Computed values

[LDA] monoclinic CsHPtF₆ [C2], platinum-site antimony, 1 in 4 (remark: doubtful: it includes the strain energy of another functional's geometry): energy of substitution = -3.5 eV
[MACE-MPA-0 (machine-learned potential)] monoclinic Al₆PAs₅ [Cm], aluminum-site zinc (site 3 of 4), 1 in 18: energy of substitution = 0.9 eV
[LDA] trigonal Sc₂GeSb₂Te₇ [P3̄m1], tellurium-site selenium (next to 3 Sc), 1 in 21 (remark: doubtful: it includes the strain energy of another functional's geometry): energy of substitution = -0.6 eV
[PBEsol] IrIn8O8 [I4/mmm], Cd substituting for In (site 2 of 2), 1 in 16 (remark: doubtful): energy of substitution = 1.6 eV
[PBEsol] monoclinic barium diazide [P2₁/m], barium-site strontium, 1 in 4: energy of substitution = 0.2 eV
[PBEsol] tetragonal ScMgNO [P4/mmm], scandium-site yttrium, 1 in 8: energy of substitution = 1.0 eV
[r2SCAN] orthorhombic Ga₂Mg₅Ca [Immm], gallium-site cadmium, 1 in 6: energy of substitution = 0.5 eV
[LDA] rhombohedral TlSr₂SbO₆ [R3̄], thallium-site lead, 1 in 4 (remark: doubtful: it includes the strain energy of another functional's geometry): energy of substitution = -0.5 eV
[SevenNet-0 (machine-learned potential)] tetragonal GaRh₂CaSi [I4mm], gallium-site tin, 1 in 5: energy of substitution = 0.2 eV
[r²SCAN-L] A15 Nb₃Si [Pm3̄n], niobium-site manganese, 1 in 24 (remark: doubtful: it includes the strain energy of another functional's geometry): energy of substitution = 0.3 eV
[AM05] LaZn2Al2 [I4/mmm], Ga substituting for Al, 1 in 10 (remark: doubtful: it includes the strain energy of another functional's geometry): energy of substitution = -0.2 eV
[AM05] hexagonal ZnHgSTe [P6₃mc], tellurium-site selenium, 1 in 8 (remark: doubtful: it includes the strain energy of another functional's geometry): energy of substitution = -0.3 eV
[HSE06] platinum ditelluride, platinum-site titanium in a sheet, 1 in 12: energy of substitution = -0.5 eV
[HSE06] tetragonal Ga₂AuZr [P4/mmm], gallium-site aluminum, 1 in 16: energy of substitution = -0.1 eV
[MACE-MPA-0 (machine-learned potential)] tetragonal Pt₂ScLa₂ [P4/mbm], platinum-site cobalt, 1 in 12: energy of substitution = 2.3 eV
[BLYP] orthorhombic YBO₂Se [Cmc2₁], oxygen-site sulfur (next to 2 B), 1 in 12 (remark: doubtful: it includes the strain energy of another functional's geometry): energy of substitution = 4.0 eV